Calculated properties

According to LAK, MnV3P2 (I4mm) has a magnetization M of 0.7 μB/atom.

At the AM05 level, PtRh2Ir (#139) shows an average volume per atom of 14 Å³/atom.

At the HSE06 hybrid DFT level, W3Rh (Immm) shows a calculated electronic band gap of 0.0 eV.

At the HSE06 hybrid DFT level, PtS (P42/mmc) (-1% uniaxial strain along [100]) shows a calculated minimum vertical band gap of 1.771 eV, an E(ε) − E(0) of 0.994 meV atom⁻¹ and a σ (uniaxial, tension positive) of -1.707 GPa. Experimentally, unstrained PtS (P42/mmc) has a band gap of 0.64 eV (thermal gap).

According to HSE12s, VRuIr2O8 (Immm) (remark: doubtful) has a max. atomic spin moment ms of 1.070 μ_B.

At the HSE06 hybrid DFT level, Ba2LaSbO6 (Fm-3m) shows a calculated minimum vertical band gap of 5.909 eV.

At the r2SCAN+SOC level, InZn2Ti3 (#123) shows an average volume per atom of 16 Å³/atom.

At the r2SCAN meta-GGA level, GaIn3PSb3 (#160) shows an average volume per atom of 31 Å³/atom.